Calculated properties

Within PBEsol ΔSCF on r2SCAN+rVV10 geometries, a surface Cu atom (bonded to 11 Cu, and to Zn of the adsorbate; 1.1 Å below the adsorbate-free surface's top heavy atom) beside the adsorbed product of the step ZnEt2 → ZnEt* + Et* on Cu(110) (clean surface) (θ = 0.93 nm⁻²) (remark: its lab check passed, but had no case like this; the product may have lower forms) is found to have a binding energy of the Cu 2p3/2 photoemission line (zero at the Fermi level, calibrated using one measured line) of 932.88 eV and a Cu 2p3/2 core-level shift with respect to the substrate line of 0.07 eV.